Simulation summary

MS-PBEl predicts that FeNi$_5$Pt intermetallic (Imm2, orthorhombic) has a total magnetic moment per atom of 0.96 μ_B/atom.
r2SCAN predicts that W$_2$Mo$_4$AlGa intermetallic (P1, triclinic) has a density of states within about 0.4 eV of the Fermi energy of 0.415 states/eV per atom and a total-energy difference E − E(ordered Pmmm) of -1.125 meV per atom.
WC gives the zinc indium aluminum oxide Zn$_4$InAlO$_7$ (P6$_3$/mmc, hexagonal) (remark: doubtful: it includes the strain energy of another functional's geometry) a ΔE$_f$ of -1.80 eV per atom.
PBEsol predicts that the uranium cobalt antimonide UCoSb$_2$ (P4/nmm, tetragonal) (remark: not the ground state) has an aggregate shear-wave velocity V$_S$ of 1.942 km s⁻¹ and a Debye temperature Θ$_D$ from the average sound velocity of 237.8 K.
r2SCAN-L predicts that Sr$_5$Ba intermetallic (P4/mmm, tetragonal) has an average volume per atom of 55.8 Å^3/atom.
PET-MAD-S 1.6+D3(BJ) (machine-learned potential) gives ScOCl (C2/m, monoclinic) an average volume per atom of 17.9 Å^3/atom.
PBEsol gives the barium yttrium iron phosphide BaYFe$_4$P$_4$ (P4/mmm, tetragonal) (external pressure of 3 GPa) an average volume per atom of 15.0 Å^3/atom.
HSE06+D3 gives Ga$_4$Al$_4$Te$_3$SeS$_4$ (P3m1, trigonal) (ε_[11$\bar{2}$0] = -4.5%, uniaxial) (remark: doubtful) a hole conductivity effective mass (directional harmonic mean) of 0.273 m₀.